Ag1 Cu2 Se4 V1 [No. 111]
functional: r2SCAN
isochoric specific heat at 298 K: 0.311 J/(g K)

K2VBr2F4 [Fmmm]
functional: r²SCAN+U
isochoric specific heat at 298 K: 0.551 J/(g K)

Ag2Cr2SnS6 [C2/m]
functional: r2SCAN
isochoric specific heat at 298 K: 0.390 J/(g K)

Ag2 Mg1 Se4 Sn1 [No. 82]
functional: r²SCAN+rVV10
isochoric specific heat at 298 K: 0.282 J/(g K)

bartelkeite (PbFeGe$_3$O$_7$(OH)$_2$·H$_2$O)
functional: r²SCAN+U
isochoric specific heat at 298 K: 0.475 J/(g K)

ordered Ba$_{0.8}$Sr$_{0.2}$F$_2$ [No. 87]
functional: r2SCAN
isochoric specific heat at 298 K: 0.419 J/(g K)

As2 In1 La1 O8 [No. 82]
functional: r2SCAN
isochoric specific heat at 298 K: 0.417 J/(g K)

Ca6 Mn1 O8 [No. 225]
functional: r²SCAN+U
isochoric specific heat at 298 K: 0.713 J/(g K)